the gas-phase dissociative ionization e⁻ + ZrOCl2 → ZrOCl + Cl⁺ + 2 e⁻ by B2GP-PLYP-D3(BJ)//ωB97X-D3(BJ) (remark: not checked against measurements) -> thermochemical threshold at 0 K 17.95 eV